DFT results

Crystal	Symmetry	Method	Magnetic moment [μB/atom]
Rh$_{2}$HfAl	I4/mmm, no. 139	r2SCAN	0.0